DFT results

crystal & symmetry & system & functional & remark & result \\
\hline
MnFe$_{2}$Pb$_{3}$ & Cmmm, No. 65 & - & MS1 & - & calculated energy band gap 0.00 eV \\
YZn$_{2}$Al$_{2}$ & I4/mmm, No. 139 & - & DFT (PBEsol) & - & K$_{0}$ 89 GPa \\
Sn$_{3}$Si$_{2}$ & Imm2, No. 44 & uniaxial strain ε = +1% along [010] & SevenNet-l3i5 (machine-learned potential) & - & V/N 29.2 Å³ per atom \\
Mg2HgZn2Te5 & R3m & at 2 GPa & PET-OMAD-S (machine-learned potential) & without LO-TO splitting & maximum zone-center phonon frequency (no LO-TO splitting) 295 1/cm \\